Simulation summary

crystal, space group, case, method, density of states within about 0.4 eV of the Fermi level [states/eV per atom]
hexagonal Au3Ag2In3, "P63/mcm, #193", "Cd substituting for Ag, sublattice concentration 1/8", r2SCAN, 0.282
LaScZn4, F-43m, -, PBEsol, 0.706
triclinic InSnSe3, "P-1, #2", "neutral antisite Se on the In sublattice, 30-atom simulation cell", PBEsol, 0.263
hexagonal Zr2Se, "P63/mmc, #194", -, HSE12s, 0.468